| crystal | case | functional | remark | result |
|---|---|---|---|---|
| a-SiO$_2$ with an OH site density of 4.1 sites/nm² | reaction O-H* + HfCl4 → O-HfCl3* + HCl at a full inhibitor layer of 1,3-dimethylimidazol-2-ylidene (bound by IMe + H* → C5H9N2*; 0.7 per nm²), A = 1.45 nm², P = 10 Pa | transition-state theory on rev-vdW-DF2//r²SCAN+rVV10 | not checked against measurements; one patch of a glass that a learned potential made; the slab has a lower form; with estimated vibrations | log10 of the site-normalised net rate (s⁻¹) at 150 °C, parallel reactions not considered 3.8; log10 of the site-normalised net rate (s⁻¹) at 250 °C, parallel reactions not considered 4.1; log10 of the site-normalised net rate (s⁻¹) at 350 °C, parallel reactions not considered 4.1 |
| a-HfO$_2$ with an OH site density of 6.7 sites/nm² | reaction HfCl4 → HfCl3* + Cl* at a full inhibitor layer of iodoethane (bound by EtI → C2H5* + I*; 1.7 per nm²), less one molecule per cell,, A = 1.19 nm², P = 10 Pa | transition-state theory on optB88-vdW//r²SCAN+rVV10 | not checked against measurements; one patch of a glass that a learned potential made; the product can fall back, so it assumes a further step that takes 1 s; with estimated vibrations | log10 of the site-normalised net rate (s⁻¹) at 150 °C, parallel reactions not considered -13.4; log10 of the site-normalised net rate (s⁻¹) at 250 °C, parallel reactions not considered -10.7; log10 of the site-normalised net rate (s⁻¹) at 350 °C, parallel reactions not considered -8.8 |
| a-Al$_2$O$_3$ with an OH site density of 7.2 sites/nm² | reaction [C2F3O2]* + MoO2Cl2 → Cl* + [C2F3O2]MoO2Cl* at a full inhibitor layer of CF3COOH (bound by CF3COOH + OH* → C2O2F3* + H2O; 3.6 per nm²), less one molecule per cell,, A = 1.11 nm², P = 10 Pa | transition-state theory on r²SCAN+rVV10 | not checked against measurements; in the adsorbed product the ligand only bridges to the surface; one patch of a glass that a learned potential made; the product can fall back, so it assumes a further step that takes 1 s; the slab has a lower form; with estimated vibrations | log10 of the site-normalised net rate (s⁻¹) at 250 °C, parallel reactions not considered -16.8; log10 of the site-normalised net rate (s⁻¹) at 400 °C, parallel reactions not considered -16.3; log10 of the site-normalised net rate (s⁻¹) at 550 °C, parallel reactions not considered -16.0 |
| a-Si$_3$N$_4$ with 4.3 NH$_2$/nm² and 4.3 NH/nm² | reaction N-[C3H7Cl2Si]* + MoO2Cl2 → N-MoOCl2(O[C3H7Cl2Si])* at a full inhibitor layer of trichloro(propyl)silane (bound by Si(nPr)Cl3 + H* → SiC3H7Cl2* + HCl; 2.6 per nm²), A = 1.16 nm², P = 10 Pa | transition-state theory on r²SCAN+rVV10 | not checked against measurements; its edge-sharing tetrahedra may be unusually reactive; one patch of a glass that a learned potential made; the product can fall back, so it assumes a further step that takes 1 s; the slab has a lower form; the top may be a constrained point on the way into the layer; with estimated vibrations | log10 of the site-normalised net rate (s⁻¹) at 250 °C, parallel reactions not considered -17.9; log10 of the site-normalised net rate (s⁻¹) at 400 °C, parallel reactions not considered -14.0; log10 of the site-normalised net rate (s⁻¹) at 550 °C, parallel reactions not considered -12.5 |
| W (110), bare | reaction SiMe3Cl → SiMe3* + Cl* (SiMe3Cl = chlorotrimethylsilane), A = 1.13 nm², P = 10 Pa | transition-state theory on r²SCAN+rVV10 | this method missed its lab check on sticking probabilities | log10 of the site-normalised net rate (s⁻¹) at 150 °C, parallel reactions not considered 3.3; log10 of the site-normalised net rate (s⁻¹) at 250 °C, parallel reactions not considered 2.7; log10 of the site-normalised net rate (s⁻¹) at 350 °C, parallel reactions not considered 2.3; log10 of the site-normalised net rate (s⁻¹) at 450 °C, parallel reactions not considered 2.1 |
| clean (100)-oriented TiN surface | reaction Hf(NMe2)4 → C8H23HfN4* + H* (by C-H scission, on the surface's metal atoms; Hf(NMe2)4 = tetrakis(dimethylamido)hafnium) at a full inhibitor layer of butanal (bound by butanal → C4H7O* + ½ H2; 5.6 per nm²), less one molecule per cell,, A = 1.78 nm², P = 10 Pa | transition-state theory on optB88-vdW//r²SCAN+rVV10 | not checked against measurements; a higher saddle may lie on the way; an unconfirmed saddle; assumes that the H is carried off; with estimated vibrations | log10 of the site-normalised net rate (s⁻¹) at 150 °C, parallel reactions not considered -23.9; log10 of the site-normalised net rate (s⁻¹) at 250 °C, parallel reactions not considered -20.9; log10 of the site-normalised net rate (s⁻¹) at 350 °C, parallel reactions not considered -18.8 |
| bare Ru(0001) | reaction CHO2* + H2O → HCOOH + OH* at a full inhibitor layer of HCOOH (bound by HCOOH → CHO2* + ½ H2; 7.6 per nm²), 1.57 nm² cell, gas at 10 Pa | transition-state theory on rev-vdW-DF2//r²SCAN+rVV10 | r2SCAN+rVV10 missed its lab check on layers' densities and losses; other bonds change too | log10 of the site-normalised net rate (s⁻¹) at 150 °C, parallel reactions not considered -11.6; log10 of the site-normalised net rate (s⁻¹) at 250 °C, parallel reactions not considered -9.4; log10 of the site-normalised net rate (s⁻¹) at 350 °C, parallel reactions not considered -7.8; log10 of the site-normalised net rate (s⁻¹) at 450 °C, parallel reactions not considered -6.7 |
| Cu (111), bare | reaction [CH2O3S]H* + RuO4 → [CH2O3S]ORuO2(OH)* at a full inhibitor layer of methanesulfonic acid (bound by MeSO3H → CH3SO3* + ½ H2; 5.4 per nm²), A = 1.48 nm², P = 10 Pa | transition-state theory on r²SCAN+rVV10 | not checked against measurements; an unconfirmed saddle; the adsorbed precursor is ionized, so this holds only at about one per cell; the reference layer relaxed to a lower form; with estimated vibrations | log10 of the site-normalised net rate (s⁻¹) at 150 °C, parallel reactions not considered -9.0; log10 of the site-normalised net rate (s⁻¹) at 250 °C, parallel reactions not considered -7.3; log10 of the site-normalised net rate (s⁻¹) at 350 °C, parallel reactions not considered -6.0 |
| Mo (110), bare | reaction [C6H12BO2]* + MoCl5 → Cl* + [C6H12BO2]MoCl4* at a full inhibitor layer of pinacolborane (bound by HBpin → BC6H12O2* + ½ H2; 2.6 per nm²), A = 1.54 nm², P = 10 Pa | transition-state theory on optB88-vdW//r²SCAN+rVV10 | not checked against measurements; each molecule is taken to wait as the bound ion; from a constrained structure, not a true saddle; the adsorbed precursor is ionized, so this holds only at about one per cell; the final products' energy is unknown; with estimated vibrations | log10 of the site-normalised net rate (s⁻¹) at 250 °C, parallel reactions not considered -24.3; log10 of the site-normalised net rate (s⁻¹) at 400 °C, parallel reactions not considered -16.2; log10 of the site-normalised net rate (s⁻¹) at 550 °C, parallel reactions not considered -12.2 |